Calculated properties

Within r²SCAN+rVV10, the band of the C-C stretch of CH2 bonded to C and Si (mixed with the C-C stretch of CH3 bonded to C; rock of CH3 bonded to C; one mode per cell) at the reacting site before the step O-H* + O-Si(nPr)Cl2* → (O)2Si(nPr)Cl* + HCl (earlier: Si(nPr)Cl3 binds at O-H and loses Cl as HCl) on amorphous SiO2 surface carrying 4.1 × 10¹⁴ OH/cm² (cell covering 1.5 square nanometres) (remark: not checked against measurements; one small patch, and a learned potential made the glass) is found to have an integrated IR absorption intensity per cell, polarised along the surface normal of 0.3 km/mol.